Calculated properties

r2SCAN+U+rVV10 run on VNaK₂I₆ (space group R3̄) finished: mean Bader charge on potassium atoms = 0.85 e, mean Bader charge on sodium atoms = 0.86 e, mean Bader charge on vanadium atoms = 1.47 e, mean Bader charge on iodine atoms = -0.67 e
r2SCAN+rVV10 run on Y8Si3AsTe3 (space group R-3m) finished: mean Bader charge on yttrium atoms = 1.61 e, mean Bader charge on silicon atoms = -2.21 e, mean Bader charge on arsenic atoms = -1.87 e, mean Bader charge on tellurium atoms = -1.46 e
r2SCAN run on Al₃Cu₄Mg₂ (space group Cmce) finished: mean Bader charge on magnesium atoms = 1.58 e, mean Bader charge on copper atoms = -1.64 e, mean Bader charge on aluminum atoms = 1.14 e
r2SCAN run on Ti₂KSbO₆ (space group C2/c) finished: mean Bader charge on potassium atoms = 0.86 e, mean Bader charge on titanium atoms = 2.25 e, mean Bader charge on antimony atoms = 2.00 e, mean Bader charge on oxygen atoms = -1.23 e
r2SCAN+rVV10 run on C₅H₄N₂O₅Pb (space group P2₁/c) finished: mean Bader charge on lead atoms = 1.53 e, mean Bader charge on carbon atoms = 1.11 e, mean Bader charge on oxygen atoms = -1.27 e, mean Bader charge on nitrogen atoms = -1.32 e, mean Bader charge on hydrogen atoms = 0.48 e
r2SCAN run on PdRhBaAs₂ (space group I4̄m2) finished: mean Bader charge on barium atoms = 1.34 e, mean Bader charge on rhodium atoms = -0.27 e, mean Bader charge on palladium atoms = -0.26 e, mean Bader charge on arsenic atoms = -0.40 e
r2SCAN run on Au₄Mg₂ScY (space group R3̄m) finished: mean Bader charge on yttrium atoms = 1.77 e, mean Bader charge on scandium atoms = 1.67 e, mean Bader charge on magnesium atoms = 1.58 e, mean Bader charge on gold atoms = -1.65 e
r2SCAN+rVV10 run on CsCaPSe4 (space group P21/m) finished: mean Bader charge on cesium atoms = 0.81 e, mean Bader charge on calcium atoms = 1.53 e, mean Bader charge on phosphorus atoms = 0.54 e, mean Bader charge on selenium atoms = -0.72 e